formula; case; theory; remark; result
•N≡Si2Ga dangling bond with an added F, near the interface of Si3N4 on polar-face GaN; interface 1, GaN (0001) (Ga face)/amorphous Si3N4, d = 1.1 Å into the Si3N4; HSE06 hybrid DFT; "one site in one model; one charge is only metastable; the glass itself may hold the carrier; a lower structure may be missing; a nearby site is lower; a lower state of another sort isn't counted; the defect moves or rebonds away from this site; the carrier is trapped on other atoms nearby; this method missed its lab check"; transition level above valence band of GaN (+1/0) 0.22 eV
an O vacancy with added H near the interface of Al2O3 on GaN(0001); 4.8 Å into the amorphous Al2O3 from interface 1, the Ga face, (0001), of GaN against Al2O3; r2SCAN meta-GGA; "one site in one model; the passivant doesn't stay bonded at the defect; includes a wider rearrangement of the stack; the same calculation in HSE06 missed its lab check"; transition level above valence band of GaN (+3/+1) 1.44 eV
V_N near the interface of coherently strained Al0.5Ga0.5N on GaN(0001); 4.1 Å deep on the Al0.5Ga0.5N side of interface 2 with N-polar (000-1) GaN, 2 Al + 2 Ga neighbours; r2SCAN meta-GGA; "one site in one model; one charge is only metastable; the same calculation in HSE06 missed its lab check"; "transition level above valence band of GaN (+3/+2) -0.20 eV; transition level above valence band of GaN (+3/+1) -0.20 eV; transition level above valence band of GaN (+2/+1) -0.20 eV; transition level above valence band of GaN (+1/0) 2.45 eV; transition level above valence band of GaN (0/-1) 2.83 eV"
N vacancy with added 2 H near the interface of pseudomorphic Al0.25Ga0.75N on GaN(0001); 1.0 Å into the Al0.25Ga0.75N from interface 1, the Ga face, (0001), of GaN against Al0.25Ga0.75N; HSE06 hybrid DFT; "one site in one model; one charge is only metastable; this method missed its lab check"; "transition level above valence band of GaN (+2/+1) -0.28 eV; transition level above valence band of GaN (+1/0) 3.40 eV; transition level above valence band of GaN (+1/-1) 3.30 eV"
N on O's site near the interface of SiO2 on the polar faces of GaN; 1.2 Å into the amorphous SiO2 from interface 2, the N face, (000-1), of GaN against SiO2, at a site bonded to 2 Si; HSE06 hybrid DFT; "one site in one model; includes a wider rearrangement of the stack; not converged with the cell's size; this method missed its lab check"; "transition level above valence band of GaN (+2/+1) 0.47 eV; transition level below conduction band of GaN (+2/+1) 2.74 eV; transition level above valence band of amorphous SiO2 (+2/+1) 1.52 eV; transition level below conduction band of amorphous SiO2 (+2/+1) 5.95 eV; transition level above valence band of GaN (+1/-1) 2.19 eV; transition level below conduction band of GaN (+1/-1) 1.02 eV"
nitrogen vacancy near the Al2SiO5/GaN(0001) interface; GaN (0001) Ga-face against Al2SiO5, interface 1, 1.5 Å into GaN, site bonded to 4 Ga; r2SCAN meta-GGA; "one site in one model; a metastable level in HSE06; the same calculation in HSE06 missed its lab check"; transition level above valence band of GaN (0/-1) 2.19 eV
O interstitial near the HfO2/GaN(0001) interface; depth 4.4 Å in a-HfO2 from interface 2 (N-face GaN (000-1) against HfO2), coordinated by 3 Hf and 1 O at q = 0, by 4 Hf at q = -2; HSE06 hybrid DFT; "one site in one model; a metastable level; not converged with the cell's size; this method missed its lab check"; "transition level above valence band of GaN (-1/-2) 0.63 eV; transition level below conduction band of GaN (-1/-2) 2.58 eV; transition level above valence band of amorphous HfO2 (-1/-2) 1.53 eV; transition level below conduction band of amorphous HfO2 (-1/-2) 4.02 eV"